{"formula": "Ru2RhAl3", "sg": "P4/mmm", "xc": "r²SCAN+rVV10", "density of states within about 0.2 eV of the Fermi level [states/eV per atom]": 0.577}
{"formula": "BaAgCuSb2", "sg": "P4/nmm", "xc": "HSE12", "volume [Å³/atom]": 25.3}
{"formula": "Sc2Si3Ge", "sg": "Pm", "xc": "HISS", "computed band gap [eV]": 0.00}
{"formula": "La2SeO5", "sg": "Aem2", "xc": "r²SCAN+rVV10", "remark": "doubtful", "hole mass (harmonic mean over directions) [m_e]": 5.595}
{"formula": "Ag2MgSiS2Se2", "sg": "C2", "xc": "DFT-PBEsol", "electron effective mass [m_e]": 0.17}
{"formula": "Sc2CrMnCSi2", "sg": "Cm", "case": "Cm order with 33% unlike pairs", "xc": "DFT-r2SCAN", "remark": "doubtful", "magnetic moment [μB/atom]": 0.19}
{"formula": "C18H10F2N2O4", "sg": "P-1", "xc": "optB86b-vdW", "remark": "doubtful: it includes the strain energy of another functional's geometry", "formation energy [eV/atom]": -0.28}
{"formula": "Pd4Mg3Al", "sg": "P4/mmm", "case": "P4/mmm order with 33% unlike pairs", "xc": "WC", "density of states within about 0.4 eV of the Fermi level [states/eV per atom]": 0.368}
{"formula": "LaLi3Al2", "sg": "P6/mmm", "xc": "PET-MAD-S 1.6 (machine-learned potential)", "lowest optical phonon at the zone centre (negative if imaginary) [cm⁻¹]": 62.63}
{"formula": "NaBiTi2O6", "sg": "R3", "case": "+1.2% biaxial strain in the (0001) plane", "xc": "DFT-r2SCAN", "volume [Å³/atom]": 11.9}
{"formula": "As2SO2", "sg": "P1", "case": "P1 order with 44% unlike pairs", "xc": "DFT (LDA)", "remark": "doubtful: it relaxed to a cell whose proportions differ from the given one's by over 8%", "volume [Å³/atom]": 17.6}
{"formula": "Ag2Al2S3Te", "sg": "C2", "xc": "DFT-r2SCAN", "electron effective mass [m_e]": 0.23}
{"formula": "Cs4CrTe4", "sg": "I-42m", "xc": "MACE-MPA-0+D3(BJ) (machine-learned potential)", "elastic constant C44 [GPa]": 5.76, "Poisson's ratio (Hill average)": 0.274, "longitudinal speed of sound in a polycrystal [km/s]": 2.400, "transverse speed of sound in a polycrystal [km/s]": 1.339, "elastic Debye temperature [K]": 122.6}
{"formula": "CaLaSe2", "sg": "P4/mmm", "case": "-0.75% biaxial strain in the (001) plane", "xc": "PET-MAD-S 1.6 (machine-learned potential)", "volume [Å³/atom]": 27.0}
{"formula": "V4AlGa", "sg": "Cmmm", "xc": "PET-OMat-S (machine-learned potential)", "formation energy [eV/atom]": -0.19}
{"formula": "Re2GaC", "sg": "P63/mmc", "case": "at 2.5 GPa", "xc": "TASK", "density of states within about 0.2 eV of the Fermi level [states/eV per atom]": 0.706}
{"formula": "MgSc2Ir", "sg": "P4/mmm", "xc": "DFT-HSE06", "density of states within about 0.2 eV of the Fermi level [states/eV per atom]": 0.316, "mean Fermi velocity [10⁵ m/s]": 7.468}
{"formula": "Au2SnBi", "sg": "Amm2", "xc": "DFT-r2SCAN", "energy relative to the Pmmn order [meV/atom]": 21.80}
{"formula": "ZrTiGe2O8", "sg": "I-4", "case": "+2.4% biaxial strain in the (001) plane", "xc": "DFT-HSE06", "strain normal to the (001) plane [%]": -2.237}
{"formula": "C4H8N2S2", "sg": "C2/c", "case": "at 6 GPa", "xc": "HISS", "computed band gap [eV]": 5.12}
{"formula": "HgPb3S3Se", "sg": "Pmmm", "xc": "DFT (LDA)", "computed band gap [eV]": 0.00}
{"formula": "HfZr3Co4Pd4In4", "sg": "P-43m", "xc": "mBEEF", "magnetic moment [μB/atom]": 0.45}
{"formula": "NaNCO", "sg": "R3m", "case": "at 4 GPa", "xc": "DFT-PBEsol", "lattice constant a [Å]": 3.397, "lattice constant c [Å]": 15.07, "density [g/cm³]": 2.150, "mean distance to the nearest neighbour [Å]": 1.488, "shortest distance from C to its first shell of neighbours [Å]": 1.187, "longest distance from C to its first shell of neighbours [Å]": 1.226, "experiment": "NaNCO (F5_1 type, R3m) at ambient pressure: density 1.937 g/cm³; NaNCO (R3m) at ambient pressure: a = 3.576, c = 15.1 Å"}
{"formula": "Gd2Ti2O7", "sg": "C2/m", "xc": "CHGNet 0.3.0 (machine-learned potential)", "volume [Å³/atom]": 15.6}
{"formula": "Hf2S3Te", "sg": "C2/m", "xc": "r²SCAN+D3(BJ)", "volume [Å³/atom]": 24.4}
{"formula": "Ta3AgAu", "sg": "Cm", "xc": "PET-OMAD-S (machine-learned potential)", "volume [Å³/atom]": 17.2}
{"formula": "In3Ga3N3PAs2", "sg": "P1", "case": "at 1.5 GPa", "xc": "DFT-PBEsol", "density of states within about 0.4 eV of the Fermi level [states/eV per atom]": 0.185}
{"formula": "tetragonal AgInSe2", "xc": "DFT-PBEsol", "computed band gap [eV]": 0.00, "experiment": "band gap 1.24 eV (chalcopyrite)"}
{"formula": "Ba2ScBiN6", "sg": "P4/mmm", "case": "+0.8% uniaxial strain along [110]", "xc": "DFT-PBEsol", "density of states within about 0.2 eV of the Fermi level [states/eV per atom]": 1.036, "energy relative to the unstrained cell [meV/atom]": 0.153, "uniaxial stress, positive in tension [GPa]": 0.453}
{"formula": "AuPF6", "sg": "Fm-3m", "xc": "SevenNet-0 (machine-learned potential)", "volume [Å³/atom]": 18.4}
{"formula": "MoCr4Ga", "sg": "F-43m", "xc": "PET-OMat-S (machine-learned potential)", "volume [Å³/atom]": 12.9}
{"formula": "Pb2TiSnO6", "sg": "Fm-3m", "xc": "HSEsol", "computed smallest direct gap [eV]": 3.676}